Simulation summary

Calculations on hexagonal InGaO₃ with HSE yield a calculated largest energy gap near the Fermi level of 3.248 eV and a calculated energy gap between occupied and unoccupied states of 3.248 eV. As measured, InGaO3 (β-Ga2O3 type, C2/m) has a band gap of 3.3 eV (approximate).
With HSE, we obtain for the (001) surface plane of copper tantalum oxide CuTa₂O₆ (P-1) (5.9-Å-thick slab) (remark: not the ground state) a maximum local spin moment of 0.784 μB.
With r²SCAN, we obtain for In substituting for Cu in stannite Cu2HgGeS4 (I-42m) (1 in 10) a unit cell dimension a of 5.628 Å, a cell length c of 10.41 Å, an avg. dopant–NN distance (4 neighbors) of 2.514 Å and a relative change in volume per atom of 3.635 %.
Calculations on a sheet of HfS2 with sX-LDA yield a CBM depth below vacuum of 5.36 eV.
Calculations on SnGeC₅Si (I-4) with r²SCAN yield a hole eff. mass (directional harmonic avg.) of 0.366 m0, a median optical transition energy E_med of 6.735 eV and a ΔE_mix vs. I-4 SnGe₆Si and I-4 SnC₆Si of 32.29 meV/atom.
With r²SCAN, we obtain for V_{Li}× in lithium thallium titanium chloride LiTl₂TiCl₆ (R-3) (40 atoms per supercell) a spin polarization near the Fermi level of 99.32 %, a total spin moment per cell of 3 μB and a maximum local spin moment of 0.698 μB.
Calculations on Se_{At} in Fr₂LiYAt₆ (Fm-3m) (1 out of 24) with r2SCAN+rVV10 (remark: doubtful: it includes the strain energy of another functional's geometry) yield a substitutional energy of 1.68 eV.
With GGA-PBEsol, we obtain for the (001) surface of SmVO4 (I41/a) (11.3 Å film) a vacuum work function of 6.39 eV.